DFT results

Compound & Space group & Method & Remark & Result \\
\hline
WFe2B4 & Immm & r2SCAN meta-GGA & - & maximum local magnetic moment 1.85 Bohr magnetons; μ_0M_s 0.00 T; abs((N_↑ − N_↓)/(N_↑ + N_↓)) at E_F 0.00 %; lowest energy among non-FM spin configurations, referenced to FM -89 meV per magnetic atom \\
NaCa3RuO6 & R-3c & r2SCAN meta-GGA & - & maximum local magnetic moment 1.55 Bohr magnetons; μ_0M_s 0.00 T; lowest energy among non-FM spin configurations, referenced to FM -29 meV per magnetic atom \\
Ba2ReO3N & Immm & r2SCAN meta-GGA & - & maximum local magnetic moment 0.40 Bohr magnetons; μ_0M_s 0.00 T; abs((N_↑ − N_↓)/(N_↑ + N_↓)) at E_F 0.00 %; lowest energy among non-FM spin configurations, referenced to FM -65 meV per magnetic atom \\
AuCr2SbO4 & P3 & r2SCAN+U+rVV10 & - & maximum local magnetic moment 2.40 Bohr magnetons; abs((N_↑ − N_↓)/(N_↑ + N_↓)) at E_F 0.00 %; lowest energy among non-FM spin configurations, referenced to FM -56 meV per magnetic atom \\
Co3F10 & P21 & r2SCAN+U & - & maximum local magnetic moment 3.27 Bohr magnetons; μ_0M_s 0.00 T; lowest energy among non-FM spin configurations, referenced to FM -129 meV per magnetic atom \\
Cu2Ga2TaSe5 & P1 & r2SCAN+rVV10 & - & maximum local magnetic moment 0.06 Bohr magnetons; μ_0M_s 0.01 T; abs((N_↑ − N_↓)/(N_↑ + N_↓)) at E_F 1 % \\
LuVBi2 & P3m1 & r2SCAN+rVV10 & - & maximum local magnetic moment 1.42 Bohr magnetons; μ_0M_s 0.02 T; abs((N_↑ − N_↓)/(N_↑ + N_↓)) at E_F 10 % \\
La3MoO6 & C2/m & r2SCAN meta-GGA & - & maximum local magnetic moment 1.03 Bohr magnetons; μ_0M_s 0.00 T; lowest energy among non-FM spin configurations, referenced to FM -182 meV per magnetic atom \\
CrAl15C12 & R3m & DFT (PBEsol) & the magnetic order is undecided & maximum local magnetic moment 1.82 Bohr magnetons; μ_0M_s 0.10 T; abs((N_↑ − N_↓)/(N_↑ + N_↓)) at E_F 55 %; lowest energy among non-FM spin configurations, referenced to FM 2 meV per magnetic atom \\
ZnNiZrO4 & P4122 & r2SCAN+U & - & maximum local magnetic moment 1.68 Bohr magnetons; μ_0M_s 0.00 T; lowest energy among non-FM spin configurations, referenced to FM -1.6 meV per magnetic atom \\
NbWCo2 & P-3 & r2SCAN meta-GGA & - & maximum local magnetic moment 1.99 Bohr magnetons; μ_0M_s 0.76 T; abs((N_↑ − N_↓)/(N_↑ + N_↓)) at E_F 22 %; lowest energy among non-FM spin configurations, referenced to FM 28 meV per magnetic atom \\
TiAu2 & I4/mmm & r2SCAN meta-GGA & - & maximum local magnetic moment 0.65 Bohr magnetons; μ_0M_s 0.00 T; abs((N_↑ − N_↓)/(N_↑ + N_↓)) at E_F 0.00 %; lowest energy among non-FM spin configurations, referenced to FM -18 meV per magnetic atom \\
BaNi2SiO6 & P21/m & r2SCAN+U & the magnetic order is undecided & maximum local magnetic moment 1.63 Bohr magnetons; μ_0M_s 0.09 T; lowest energy among non-FM spin configurations, referenced to FM -46 meV per magnetic atom \\
Rb3NaFe12O20 & F23 & r2SCAN+U & - & maximum local magnetic moment 3.67 Bohr magnetons; μ_0M_s 0.00 T; lowest energy among non-FM spin configurations, referenced to FM -285 meV per magnetic atom \\
lithium iron nitride (Li3FeN2) & Ia-3 & HSE06 hybrid DFT & - & maximum local magnetic moment 3.55 Bohr magnetons; μ_0M_s 0.00 T; lowest energy among non-FM spin configurations, referenced to FM -387 meV per magnetic atom \\
Ti11CrGa6 & P-31m & r2SCAN meta-GGA & the magnetic order is undecided & maximum local magnetic moment 1.74 Bohr magnetons; μ_0M_s 0.10 T; abs((N_↑ − N_↓)/(N_↑ + N_↓)) at E_F 2 %; lowest energy among non-FM spin configurations, referenced to FM -3 meV per magnetic atom \\
TlFeO(CO3) & P-1 & r2SCAN+U & - & maximum local magnetic moment 4.00 Bohr magnetons; μ_0M_s 0.00 T; lowest energy among non-FM spin configurations, referenced to FM -132 meV per magnetic atom \\
Y2W2O7 & Imma & r2SCAN+U & - & maximum local magnetic moment 0.96 Bohr magnetons; μ_0M_s 0.17 T; lowest energy among non-FM spin configurations, referenced to FM -10 meV per magnetic atom \\
chromium aluminum carbide MAX phase & P63/mmc & r2SCAN meta-GGA & - & maximum local magnetic moment 1.32 Bohr magnetons; μ_0M_s 0.00 T; abs((N_↑ − N_↓)/(N_↑ + N_↓)) at E_F 0.00 %; lowest energy among non-FM spin configurations, referenced to FM -75 meV per magnetic atom \\
NbFeB2 & Amm2 & DFT (PBEsol) & - & maximum local magnetic moment 1.64 Bohr magnetons; μ_0M_s 0.52 T; abs((N_↑ − N_↓)/(N_↑ + N_↓)) at E_F 29 %; lowest energy among non-FM spin configurations, referenced to FM 14 meV per magnetic atom \\
HfFeAlH & C2/m & r2SCAN meta-GGA & - & maximum local magnetic moment 1.90 Bohr magnetons; μ_0M_s 0.00 T; abs((N_↑ − N_↓)/(N_↑ + N_↓)) at E_F 0.00 %; lowest energy among non-FM spin configurations, referenced to FM -9 meV per magnetic atom \\
VWNi2 & I-4m2 & r2SCAN meta-GGA & - & maximum local magnetic moment 1.28 Bohr magnetons; μ_0M_s 0.65 T; abs((N_↑ − N_↓)/(N_↑ + N_↓)) at E_F 18 %; lowest energy among non-FM spin configurations, referenced to FM 69 meV per magnetic atom \\
HfMoCo5ZnGa2 & C2/m & r2SCAN meta-GGA & - & maximum local magnetic moment 1.30 Bohr magnetons; μ_0M_s 0.00 T; abs((N_↑ − N_↓)/(N_↑ + N_↓)) at E_F 0.00 %; lowest energy among non-FM spin configurations, referenced to FM -31 meV per magnetic atom \\
Y3B & Pnma & r2SCAN meta-GGA & - & maximum local magnetic moment 0.23 Bohr magnetons; μ_0M_s 0.23 T; abs((N_↑ − N_↓)/(N_↑ + N_↓)) at E_F 73 % \\
CuAl3O6 & R-3 & r2SCAN meta-GGA & the magnetic order is undecided & maximum local magnetic moment 1.05 Bohr magnetons; μ_0M_s 0.27 T; lowest energy among non-FM spin configurations, referenced to FM 0.0 meV per magnetic atom \\
CaMn2Co5 & R-3m & r2SCAN meta-GGA & - & maximum local magnetic moment 3.51 Bohr magnetons; μ_0M_s 0.00 T; abs((N_↑ − N_↓)/(N_↑ + N_↓)) at E_F 0.00 %; lowest energy among non-FM spin configurations, referenced to FM -5 meV per magnetic atom \\
terbium manganite (TbMnO3) & Pnma & r2SCAN meta-GGA & 4f moments left out & maximum local magnetic moment 3.23 Bohr magnetons; μ_0M_s 0.00 T; lowest energy among non-FM spin configurations, referenced to FM -6 meV per magnetic atom \\
SrW4Ge & Pmma & r2SCAN meta-GGA & the magnetic order is undecided & maximum local magnetic moment 0.09 Bohr magnetons; μ_0M_s 0.01 T; abs((N_↑ − N_↓)/(N_↑ + N_↓)) at E_F 0.00 % \\
Ni2HfO4 & P4/nmm & r2SCAN+U & - & maximum local magnetic moment 1.66 Bohr magnetons; μ_0M_s 0.00 T; lowest energy among non-FM spin configurations, referenced to FM -71 meV per magnetic atom \\
LuFeCuGe2 & I-4m2 & DFT (PBEsol) & - & maximum local magnetic moment 1.73 Bohr magnetons; μ_0M_s 0.00 T; abs((N_↑ − N_↓)/(N_↑ + N_↓)) at E_F 0.00 %; lowest energy among non-FM spin configurations, referenced to FM -40 meV per magnetic atom \\
Mn3Zn2Ge5 & Cmcm & r2SCAN meta-GGA & - & maximum local magnetic moment 3.63 Bohr magnetons; lowest energy among non-FM spin configurations, referenced to FM -82 meV per magnetic atom \\
NiSbO(PO4) & P21/c & r2SCAN+U+rVV10 & - & maximum local magnetic moment 1.71 Bohr magnetons; μ_0M_s 0.00 T; lowest energy among non-FM spin configurations, referenced to FM -3 meV per magnetic atom \\